Task: estimate the HSE06 hybrid DFT result for B4P2AsSb (010) (Cm, no. 8) (8.4 Å thin film).
Answer: average nearest-neighbor distance 1.976 Å, z_max − z_min of the slab's atomic positions 7.545 Å and smallest interatomic separation 1.895 Å